Formula & System & Method & Remark & Result \\
\hline
melt-quenched amorphous InGaZnO4 (quench rate 270 K/ps) & Ga atom (with a share of the trapped electrons; neighbours O at 1.88, 1.88 and 1.93 Å; nearest metal In at 2.64 Å; 2.56 Å from the defect) at interstitial H (charge -1; as a hydroxyl; nearest metals Zn at 2.4 Å, Zn at 2.4 Å, In at 2.5 Å, Ga at 2.6 Å and In at 2.6 Å) & HSE06 ΔSCF on r2SCAN geometries & not checked against measurements; a learned potential made the glass; metals trap two of the electrons, and in HSE06 such forms are almost never as stable as charge +1; without the cell's charged background, about 0.2 eV higher per unit of positive charge & gallium 2p core-level binding energy minus its mean value in the film without defects -0.42 eV \\
amorphous Ga-Zn oxide (Ga:Zn = 5:1) & Ga atom (neighbours O at 1.90, 1.92, 1.93, 1.95 and 2.00 Å; nearest metal Ga at 2.89 Å; 2.28 Å from the defect) at an O vacancy (charge +2; the missing O was bonded to 1 Ga and 2 Zn; nearest metals Ga at 2.3 Å, Zn at 2.9 Å, Ga at 2.9 Å, Zn at 2.9 Å and Ga at 3.3 Å) & r2SCAN ΔSCF & not checked against measurements; a learned potential made the glass; without the cell's charged background, about 0.2 eV higher per unit of positive charge & gallium 2p core-level binding energy minus its mean value in the film without defects 0.35 eV \\
amorphous SiO2 on an amorphous InGaZnO4 substrate & Ga atom (bonded to 3 O at 1.82 to 1.94 Å and 1 In at 2.59 Å; 1.5 Å from the defect's centre; 2.4 Å into the amorphous InGaZnO4 from the interface) at an O vacancy (charge 0; 1.3 Å into the amorphous InGaZnO4 from the interface) in a stack & HSE06 ΔSCF & atoms' shifts narrowly missed their lab check; one small model of the interface; includes a wider rearrangement of the stack & EB(Ga 2p, with defect) − EB(Ga 2p, same atom without defect) -0.76 eV \\
(1-100) GaN capped with SiO2 & Ga atom (bonded to 1 H at 1.52 Å and 3 N at 1.97 to 1.99 Å; 0.7 Å into the GaN from the interface) in a stack & HSE06 ΔSCF & atoms' shifts narrowly missed their lab check; one small model of the interface & Ga 2p binding energy shift relative to the average inside the GaN layer -0.41 eV \\
monoclinic Ga2O3 & Rh on the Ga site, charge 0, on the Ga site with 6 O at 1.94 to 2.07 Å, atom: Ga with 4 O at 1.83 to 1.87 Å, 3.4 Å from the defect & PBEsol ΔSCF on r2SCAN geometries & such values missed their lab check, which had only other elements & Ga 2p BE shift referenced to the same crystallographic site in the pristine host -0.11 eV; Ga 2p BE shift referenced to the mean over Ga sites in the pristine host -0.04 eV \\
In-Ga-O in the amorphous phase (In:Ga at. ratio 1:5) & Ga atom (with a share of the trapped electrons; neighbours O at 1.87, 1.95 and 2.02 Å; nearest metal Ga at 2.56 Å; 1.48 Å from the defect) at an O vacancy (charge 0; the missing O was bonded to 3 Ga; nearest metals Ga at 1.5 Å, Ga at 1.6 Å, Ga at 2.3 Å, In at 3.1 Å and Ga at 3.4 Å) & HSE06 ΔSCF on r2SCAN geometries & not checked against measurements; a learned potential made the glass & gallium 2p core-level binding energy minus its mean value in the film without defects -0.33 eV \\
a-SiO2/(001) β-Ga2O3 heterostructure & Ga atom (bonded to 4 O at 1.80 to 1.92 Å; 1.0 Å into the β-Ga2O3 from the interface) in a stack & HSE06 ΔSCF & atoms' shifts narrowly missed their lab check; one small model of the interface & shift in the gallium 2p binding energy from its average in the interior of the beta-Ga2O3 0.29 eV \\
In-Ga-Zn oxide (amorphous, 1:3:2 metal atomic ratio) & Ga atom (neighbours O at 1.81, 1.82 and 1.84 Å; H at 1.72 Å; nearest metal Zn at 2.94 Å; 1.72 Å from the defect) at an O vacancy holding one H (charge +1; as H on metal; the missing O was bonded to 1 In and 2 Ga; nearest metals Ga at 1.9 Å, Ga at 1.9 Å, In at 2.7 Å, Zn at 3.4 Å and In at 3.5 Å) & r2SCAN ΔSCF & not checked against measurements; a learned potential made the glass; without the cell's charged background, about 0.2 eV higher per unit of positive charge & gallium 2p core-level binding energy minus its mean value in the film without defects 0.49 eV \\
In-Ga-Zn oxide (amorphous, 1:3:6 metal atomic ratio) & Ga atom (neighbours O at 1.82, 1.84 and 1.85 Å; H at 1.70 Å; nearest metal Zn at 2.95 Å; 1.7 Å from the defect) at an O vacancy holding one H (charge +1; as H on metal; the missing O was bonded to 1 In, 1 Ga and 2 Zn; nearest metals Ga at 1.9 Å, Zn at 2.0 Å, Zn at 2.4 Å, In at 2.8 Å and Zn at 3.6 Å) & HSE06 ΔSCF on r2SCAN geometries & not checked against measurements; a learned potential made the glass; without the cell's charged background, about 0.2 eV higher per unit of positive charge & gallium 2p core-level binding energy minus its mean value in the film without defects 0.42 eV \\
In-Ga-O in the amorphous phase (In:Ga at. ratio 1:2) & Ga atom (neighbours O at 1.89, 1.93, 1.94, 1.97 and 2.22 Å; nearest metal In at 2.99 Å; 2.28 Å from the defect) at interstitial H (charge +1; as a hydroxyl; nearest metals Ga at 2.3 Å, In at 2.5 Å, In at 2.5 Å, Ga at 2.7 Å and Ga at 2.9 Å) & r2SCAN ΔSCF & not checked against measurements; a learned potential made the glass; without the cell's charged background, about 0.2 eV higher per unit of positive charge & gallium 2p core-level binding energy minus its mean value in the film without defects 0.36 eV \\
3C-GaP & P self-interstitial, charge -1, atom: Ga with 4 P at 2.25 to 2.38 Å, 2.2 Å from the defect & PBEsol ΔSCF on r2SCAN geometries & such values missed their lab check, which had only other elements & Ga 2p core-electron binding energy shift (ΔCEBE) relative to the pristine lattice -0.60 eV \\
In-Ga-Zn oxide (amorphous, 3:1:2 metal atomic ratio) & Ga atom (neighbours O at 1.82, 1.83 and 1.86 Å; H at 1.73 Å; nearest metal Zn at 2.99 Å; 1.73 Å from the defect) at an O vacancy holding one H (charge -1; as H on metal; the missing O was bonded to 1 In, 1 Ga and 2 Zn; nearest metals Zn at 1.9 Å, Ga at 1.9 Å, Zn at 2.4 Å, In at 3.2 Å and Ga at 3.4 Å) & r2SCAN ΔSCF & not checked against measurements; a learned potential made the glass; it may ionize in a larger cell; metals trap two of the electrons, and in HSE06 such forms are almost never as stable as charge +1; without the cell's charged background, about 0.2 eV higher per unit of positive charge & gallium 2p core-level binding energy minus its mean value in the film without defects 0.53 eV \\